Calculated properties

Task: estimate the HSE06 on r2SCAN geometries result for a Ga atom (bonded to 4 O at 1.81 to 1.91 Å) in amorphous InGaZnO4 of low density (4.75 g/cm³) (defect-free, quenched sample 5) (remark: such values missed their lab check; a learned potential made the glass).
Answer: NQCC C_Q for Ga-71 12.9 MHz